DFT results

Task: estimate the HSE06 result for a Fe interstitial defect (Fe_i) in ordered Ga0.5Al0.5Sb [P-4m2, no. 115] (an ordered alloy) (remark: a lower state may be missing; a further charge may be stable; this method missed its lab check).
Answer: highest stable charge q 1 e and minimum stable charge state 0.00 e

Q: What does HSE06 give for interstitial O in GaAl3P4 [P-43m] (an ordered alloy) (remark: a lower state may be missing; this method missed its lab check)?
A: The highest stable charge q is 0.00 e and the minimum stable charge state is -2 e.

Q: What does HSE06 give for a Ru dopant on an Al site (RuAl) in ordered Ga0.875Al0.125As [F-43m, no. 216] (an ordered alloy)?
A: The highest stable charge q is 1 e and the minimum stable charge state is -1 e.